Computed values

At the r²SCAN level, TiTa2Ru3 [P4/mmm, #123] shows a mean Bader atomic volume of titanium of 9.1 Å³, a mean Bader atomic volume of tantalum of 13.5 Å³ and a mean Bader atomic volume of ruthenium of 18.5 Å³.
At the r²SCAN level, LaPdGaAl2 [Imm2] shows a mean Bader atomic volume of lanthanum of 22.7 Å³, a mean Bader atomic volume of palladium of 27.9 Å³, a mean Bader atomic volume of gallium of 20.4 Å³ and a mean Bader atomic volume of aluminum of 15.2 Å³.
At the r²SCAN level, Hf5Si3 [I4/mcm, #140] shows a mean Bader atomic volume of hafnium of 16.1 Å³ and a mean Bader atomic volume of silicon of 21.8 Å³.
At the r²SCAN level, MgPd7Cu4 [P-1, #2] shows a mean Bader atomic volume of magnesium of 5.2 Å³, a mean Bader atomic volume of palladium of 16.5 Å³ and a mean Bader atomic volume of copper of 11.7 Å³.
At the r²SCAN level, Ba2Ni4CuSi4 [C2/m, #12] shows a mean Bader atomic volume of barium of 27.3 Å³, a mean Bader atomic volume of nickel of 15.4 Å³, a mean Bader atomic volume of copper of 11.2 Å³ and a mean Bader atomic volume of silicon of 19.0 Å³.
At the r²SCAN level, MgCuAgAu [P4/nmm] shows a mean Bader atomic volume of magnesium of 5.7 Å³, a mean Bader atomic volume of copper of 14.7 Å³, a mean Bader atomic volume of silver of 19.4 Å³ and a mean Bader atomic volume of gold of 23.8 Å³.
At the r²SCAN level, Ba4MgAu3 [Pmm2] shows a mean Bader atomic volume of barium of 33.4 Å³, a mean Bader atomic volume of magnesium of 29.2 Å³ and a mean Bader atomic volume of gold of 42.0 Å³.
According to r²SCAN, Ag2HgNpO6 [P-1] has a mean Bader atomic volume of silver of 18.2 Å³, a mean Bader atomic volume of mercury of 24.0 Å³, a mean Bader atomic volume of neptunium of 13.6 Å³ and a mean Bader atomic volume of oxygen of 13.8 Å³.
At the r²SCAN level, Ru3AlGe2 [Cmmm, #65] shows a mean Bader atomic volume of ruthenium of 17.1 Å³, a mean Bader atomic volume of aluminum of 5.0 Å³ and a mean Bader atomic volume of germanium of 12.0 Å³.
According to r²SCAN, BaB2TeO6 [R-3, #148] has a mean Bader atomic volume of barium of 24.8 Å³, a mean Bader atomic volume of boron of 1.8 Å³, a mean Bader atomic volume of tellurium of 13.8 Å³ and a mean Bader atomic volume of oxygen of 16.1 Å³.
According to r²SCAN, TlCaRhF6 [Imma, #74] has a mean Bader atomic volume of thallium of 36.2 Å³, a mean Bader atomic volume of calcium of 11.6 Å³, a mean Bader atomic volume of rhodium of 12.1 Å³ and a mean Bader atomic volume of fluorine of 15.9 Å³.
According to r²SCAN, HfGa2Al8 [Immm, #71] has a mean Bader atomic volume of hafnium of 16.8 Å³, a mean Bader atomic volume of gallium of 23.4 Å³ and a mean Bader atomic volume of aluminum of 16.0 Å³.